Computed values

With DD-PBE0 on HSE06 geometries, we obtain for K on Ga's site in wurtzite GaN (P63mc) (charge -1, spin 1/2, about Cs symmetry, nucleus: Ga with 4 N at 1.94 to 1.98 Å, 4.95 Å from the atom with the most spin) a quadrupole coupling eQVzz/h of ⁶⁹Ga of 4.49 MHz and a net spin on the atom (in its Voronoi cell) of 0.000 electrons.
With PBEsol on HSE06 geometries, we obtain for Si on Y's site next to interstitial H in cubic Y2O3 (Ia-3) (charge +1, spin 1/2, on the Y site with 6 O at a mean 2.28 Å, about C1 symmetry) (remark: this charge is never the stable one) a net spin on all the H atoms of 0.24 electrons, a net spin on all the O atoms of 0.38 electrons, a net spin on all the Si atoms of 0.35 electrons and a net spin on all the Y atoms of 0.04 electrons.
Calculations on Si₃H₈ adsorbed on Si-terminated PtSi(011) (axes b < a < c) with 6.3 Cl per nm² adsorbed beforehand (lateral cell area: 1.58 nm²) with r2SCAN+rVV10//rev-vdW-DF2 (remark: the same calculation in rev-vdW-DF2 missed its lab check on clean surfaces) yield an adsorption energy (negative if bound) of -0.37 eV and a change in adsorption energy from the clean surface (positive if weaker) of 0.15 eV.
With harmonic transition-state theory on rev-vdW-DF2, we obtain for the reaction RhF6* → RhF5* + F* on Si-terminated MnP-type RhSi(011) (axes b < a < c) precovered with 20.2 Rh per nm² (1.58 nm² cell) (remark: this method missed its lab check on clean surfaces' barriers; may be too fast, as any rise to the separated fragments isn't counted) a log10 of the reaction probability per collision from the gas (300 °C) of 0.0.